Simulation summary

Q: What does PET-OMAD-S (machine-learned potential) give for CdHg₂S₂Se (R3m) (-2.25% biaxial strain parallel to (0001))?
A: The total energy per atom referenced to zero strain is 7.284 meV per atom and the mean in-plane stress σ∥ (positive = tensile) is -2.010 GPa.